First-principles data

Q: What does GGA-PBEsol give for the band of the antisymmetric Si-O stretch of O bonded to two Si (one mode per cell) at the reacting site after the step O-H* + SiMe2(NMe2)2 → O-SiMe(NMe2)2* + CH4 on α-cristobalite SiO2(101) with 4.9 single silanols per nm² (1.6 nm² cell) (remark: not checked against measurements; the product may have lower forms)?
A: The infrared band strength per cell for out-of-plane polarisation is 300 km/mol.